Computed values

formula	system	theory	remark	result
bare TiN(100) surface	reaction MoO2Cl2 → MoO2Cl* + Cl* at a full inhibitor layer of hexafluoroacetylacetone (enol) (bound by Hhfac → C5HO2F6* + ½ H2; 2.8 per nm²), less one molecule per cell,, 1.78 nm² cell, gas at 10 Pa	transition-state theory on rev-vdW-DF2//r2SCAN+rVV10	not checked against measurements; its electronic state is in doubt; the product can fall back, so it assumes a further step that takes 1 s; with estimated vibrations	log₁₀ of the net reaction rate per surface site (s⁻¹) at 250 °C, side reactions ignored -4.5; log₁₀ of the net reaction rate per surface site (s⁻¹) at 400 °C, side reactions ignored -3.3; log₁₀ of the net reaction rate per surface site (s⁻¹) at 550 °C, side reactions ignored -4.1
clean (0001) facet of Ru	HfCl4 adsorbed on a full inhibitor layer of benzenethiol (bound by PhSH → C6H5S* + ½ H2; 1.9 per nm²), less one molecule per cell,, 1.57 nm² cell, gas at 10 Pa	transition-state theory on r2SCAN+rVV10	not checked against measurements; with estimated vibrations	log10 θeq of the intact molecule at 250 °C, neglecting reactions 0.0
hydroxylated rutile SnO₂(110), with 4.7 terminal OH and 4.7 bridging OH per nm²	reaction O-H* + MoF6 → O-MoF5* + HF, 1.29 nm² cell, gas at 10 Pa	transition-state theory on optB88-vdW//r2SCAN+rVV10	not checked against measurements; other bonds change too; sensitive to the slab's thickness	Ea for desorption of the gaseous product (Arrhenius, 250 °C) 0.57 eV; log10 of the desorption rate constant of the gaseous product in s⁻¹ at 250 °C 9.8
clean (111) facet of Cu	reaction [C6H6N]* + NiCp2 → C5H5* + [C6H6N]Ni(C5H5) (NiCp2 = bis(cyclopentadienyl)nickel) at a full inhibitor layer of aniline (bound by aniline → C6H6N* + ½ H2; 5.4 per nm²), 1.48 nm² cell, gas at 10 Pa	transition-state theory on r2SCAN+rVV10	not checked against measurements; a surface atom is drawn up, over an unknown barrier; from a constrained structure, not a true saddle; with estimated vibrations	log10(A / s⁻¹) for the reaction from the adsorbed state at 250 °C 13.1; log10 of the surface reaction rate constant relative to the adsorbed state, k in s⁻¹, T = 250 °C -17.4
β-Si3N4(0001) with 6.0 OH and 6.0 NH per nm², carrying the product of O-H* + Mo(C6H6)2 → O-Mo(C6H6)(C6H6·H)*	reaction Mo(C6H6)(C6H6·H)* + H2 → Mo(C6H6·H)(H2)* + C6H6 (with the co-reactant's H-H bond parted), 1.50 nm² cell, gas at 10 Pa	transition-state theory on optB88-vdW//r2SCAN+rVV10	not checked against measurements; a lower path may exist; a structure isn't fully relaxed; its electronic state is in doubt; the saddle may be that of another motion; the slab has a lower form	kB T² d ln k/dT for the reaction from the adsorbed state at 250 °C 0.88 eV; log10 of the surface reaction rate constant relative to the adsorbed state, k in s⁻¹, T = 250 °C 3.7; log10 of the rate constant of the reverse reaction in s⁻¹ at 250 °C 3.9; log10 of the probability of reaction per gas-surface collision at 250 °C -8.9
bare W(110)	reaction Ru(EtCp)2 → C14H17Ru* + H* (by C-H scission; Ru(EtCp)2 = bis(ethylcyclopentadienyl)ruthenium) at a full inhibitor layer of aniline (bound by aniline → C6H6N* + ½ H2; 2.7 per nm²), 1.48 nm² cell	r2SCAN+rVV10	the inhibitors move aside, over an unknown barrier	Bader charge of the reacting W atom at the transition state 0.40 e; Bader charge of the reacting C atom at the transition state -0.44 e; Bader charge of the reacting H atom at the transition state -0.12 e
amorphous WO3 with 4.1 OH per nm² (a model of tungsten's native oxide), carrying the product of O-H* + Mo(cht)(CO)3 → O-Mo(CO)3(cht·H)*	H2 adsorbed, 1.46 nm² cell, gas at 10 Pa	transition-state theory on optB88-vdW//r2SCAN+rVV10	not checked against measurements; one patch of a glass that a learned potential made; the precursor's own reaction is doubtful	log10 θeq of the intact molecule at 250 °C, neglecting reactions -6.7
amorphous HfO₂ film surface with an areal OH density of 6.7/nm²	reaction [C3H7O]* + Hf(NMe2)4 → NMe2* + [C3H7O]Hf(NMe2)3 (Hf(NMe2)4 = tetrakis(dimethylamido)hafnium) at a full inhibitor layer of isopropanol (bound by iPrOH + OH* → C3H7O* + H2O; 5.0 per nm²), 1.19 nm² cell	ωB97M-V//r2SCAN+rVV10	not checked against measurements; from a constrained structure, not a true saddle; one patch of a glass that a learned potential made; the top may be a constrained point on the way into the layer	ETS relative to the separated reactants 1.54 eV
clean distorted cubic-phase TaN(100)	reaction pyridine → C5H4N* + H* (by C-H scission, on the surface's metal atoms), 1.54 nm² cell	r2SCAN+rVV10	not checked against measurements; a structure isn't fully relaxed; its electronic state is in doubt; the ideal slab's distortion is peculiar to this cell	ΔE, separated reactants → adsorbed products, annealed surface -2.55 eV
clean (0001) facet of Co	reaction RuCp2 → C10H9Ru* + H* (by C-H scission; RuCp2 = bis(cyclopentadienyl)ruthenium), 0.84 nm² cell, gas at 10 Pa	transition-state theory on optB88-vdW//r2SCAN+rVV10	r2SCAN+rVV10 missed its lab check on sticking probabilities; a higher saddle may lie on the way; assumes that the H is carried off; crowded by its periodic images; the adsorbed molecule has a nearly broken bond; with estimated vibrations	log₁₀ of the net reaction rate per surface site (s⁻¹) at 150 °C, side reactions ignored 3.6; log₁₀ of the net reaction rate per surface site (s⁻¹) at 250 °C, side reactions ignored 4.1; log₁₀ of the net reaction rate per surface site (s⁻¹) at 350 °C, side reactions ignored 4.0; log₁₀ of the net reaction rate per surface site (s⁻¹) at 450 °C, side reactions ignored 3.7
amorphous MoO₃ with an OH density of 4.1 nm⁻², as a model of native Mo oxide	reaction [C2H5O]* + Ru(tmm)(CO)3 → [C2H5O]Ru(tmm)(CO)2* + CO (Ru(tmm)(CO)3 = tricarbonyl(trimethylenemethane)ruthenium) at a full inhibitor layer of ethanol (bound by EtOH + OH* → C2H5O* + H2O; 3.4 per nm²), 1.46 nm² cell	rev-vdW-DF2//r2SCAN+rVV10	not checked against measurements; one patch of a glass that a learned potential made	E(separated products) − E(separated reactants) 1.38 eV
Si(100)(2×1) saturated with one NH₂/H pair per dimer (all NH₂ on one side of the row)	reaction [C4H9S]* + Ru(tmm)(CO)3 → [C4H9S]Ru(tmm)(CO)2* + CO (Ru(tmm)(CO)3 = tricarbonyl(trimethylenemethane)ruthenium) at a full inhibitor layer of butanethiol (bound by BuSH + NH2* → C4H9S* + NH3; 3.4 per nm²), 1.18 nm² cell, gas at 10 Pa	transition-state theory on optB88-vdW//r2SCAN+rVV10	not checked against measurements; a spectator ligand has slipped on or left its metal; an unconfirmed saddle; with estimated vibrations	log₁₀ of the net reaction rate per surface site (s⁻¹) at 150 °C, side reactions ignored -16.6; log₁₀ of the net reaction rate per surface site (s⁻¹) at 250 °C, side reactions ignored -13.5; log₁₀ of the net reaction rate per surface site (s⁻¹) at 350 °C, side reactions ignored -11.3